Computed values

PBE predicts that TiNiCu (I4mm) (+1% uniaxial strain along [110]) has an electronic DOS in a window of about ±0.2 eV centered on the Fermi energy of 0.459 states/eV per atom and a Fermi-surface average of v_F of 3.616 10⁵ m/s.

PBE gives Mo2Rh2Cu (I4mm, tetragonal) an electronic DOS in a window of about ±0.2 eV centered on the Fermi energy of 0.802 states/eV per atom.